First-principles data

When Ir(111) with adsorbed H2O and no other surface species or termination layer (coverage 0.98 per nm², intact) is calculated with rev-vdW-DF2, the shortest bond from adsorbate O to surface Ir is 2.29 Å.